DFT (r2SCAN) run on Na3Mg2NpSe6 (C2/m, no. 12) finished: cell volume per atom = 24 Å³/atom
DFT (r2SCAN) run on ZnS (P3m1, no. 156) finished: electron density-of-states effective mass = 0.20 m0, 300 K effective density of conduction-band states N_C = 2.3e+18 cm⁻³, energy offset of the second conduction band from the first = 0.04 eV, valence-band hole effective mass = 1.3 m0, valence band DOS mass = 1.8 m0, VB effective density of states at room temperature = 6e+19 cm⁻³; vs expt.: ZnS (phase not stated): hole mass = 0.58 m_e
DFT (r2SCAN) run on La2PdPt4Ge3 (P-4m2, no. 115) finished: N(E_F) = 0.57 per eV per atom
r2SCAN+rVV10 run on Sn2Se3 (P-3m1, no. 164) finished: real part of the dielectric function at 633 nm = 11, dielectric loss factor ε″ at 633 nm wavelength = 3.7
r2SCAN+U run on CsLiNpBr5 (C2/c, no. 15) finished: net magnetization = 0.0 Bohr magnetons per atom
DFT (r2SCAN) run on α-RbYW2O8 finished: average Bader volume of Rb = 22.4 Å^3, average Bader volume of Y = 12.3 Å^3, average Bader volume of W = 9.1 Å^3, average Bader volume of O = 13.4 Å^3
DFT (r2SCAN) run on IrPtGa2 (P4/mmm, no. 123), 193Ir Mössbauer spectroscopy finished: isomer shift at Ir nuclei with respect to a metallic Ir absorber = -0.80 mm/s
DFT (r2SCAN) run on La5YN5 (C2/m, no. 12) finished: bare plasma frequency ω_pl = 3.81 eV, rms band velocity at the Fermi level = 5.78 ×10⁵ m/s, interconnect figure of merit ρλ = 19.9 ×10⁻¹⁶ Ω m², lowest plasma frequency ω_p = 3.13 eV, ħω_p (max) = 4.80 eV, ρλ product along the best axis = 12.4 ×10⁻¹⁶ Ω m²
DFT (r2SCAN) run on CaSc2 (P4/nmm) finished: EFG V_zz (Ca) = -1.40 ×10²¹ V/m², (V_xx − V_yy)/V_zz at the Ca site = 0.00, abs(C_Q) for Ca = 1.38 MHz, frequency of the uppermost Ca NQR line = 0.296 MHz
DFT (r2SCAN) run on YScZr2 (Amm2, no. 38) finished: worst-axis resistivity scaling figure of merit ρ_0 × λ = 21.1 ×10⁻¹⁶ Ω m²
DFT (r2SCAN) run on ScPtAl2 (Cmcm, no. 63) finished: G = 65.0 GPa, elastic modulus (E) = 166 GPa, Poisson's ratio ν = 0.28, crystallographic density D_x = 7.06 g/cm^3, bulk modulus = 123 GPa, A_U = 0.55
DFT (r2SCAN) run on LaNiPdGa (P-6m2) finished: cell volume per atom = 20 Å³/atom